Task: estimate the r2SCAN meta-GGA result for defect chalcopyrite manganese thiogallate.
Answer: magnetic moment 0.00 μB per atom